DFT results

wurtzite AlN, Zr-for-Al substitution, charge +1, atom: Al with 4 N at 1.88 to 1.96 Å, 4.9 Å from the defect by HSE06 ΔSCF on r2SCAN geometries (remark: such values missed their lab check, which had only other elements) => ΔBE(Al 2p) vs. defect-free bulk 0.59 eV
all-amorphous ZrO₂-on-Al₂O₃ stack, Al atom (bonded to 5 O at 1.76 to 1.90 Å; 4.4 Å from the defect's centre; 0.3 Å into the amorphous Al2O3 from the interface) at interstitial H (charge +1; 1.6 Å into the amorphous Al2O3 from the interface) in a stack by PBEsol ΔSCF on HSE06 geometries (remark: atoms' shifts narrowly missed their lab check; one small model of the interface; the frozen core made Al's shifts 12% off in test molecules) => Al 2p CLS vs. the same atom with the defect absent 0.23 eV, initial-state contribution to the Al 2p core-level shift relative to the same atom without the defect 0.24 eV, core-hole screening contribution to the Al 2p shift with respect to the same atom in the absence of the defect -0.01 eV
Al₂O₃ on (0001) Al₀.₂₅Ga₀.₇₅N, Al atom (bonded to 4 O at 1.74 to 1.79 Å; 2.2 Å from the defect's centre; 4.8 Å into the amorphous Al2O3 from the interface at the Ga face (0001) of Al0.25Ga0.75N) at an O vacancy (charge +2; 3.9 Å into the amorphous Al2O3 from the interface at the N face (000-1) of Al0.25Ga0.75N) in a stack by HSE06 ΔSCF (remark: atoms' shifts narrowly missed their lab check; one small model of the interface; the glass has partly ordered; includes a wider rearrangement of the stack; atoms move off their sites; the frozen core made Al's shifts 12% off in test molecules) => Al 2p CLS vs. the same atom with the defect absent 0.90 eV
alpha-Al₂O₃, Al-site vacancy adjacent to a Cl-for-O substitution, charge -2, atom: Al with 5 O at 1.77 to 2.08 Å and 1 Cl at 2.25 Å, 2.2 Å from the defect by PBEsol ΔSCF on r2SCAN geometries (remark: such values missed their lab check, which had only other elements) => ΔBE(Al 2p) vs. defect-free bulk -0.76 eV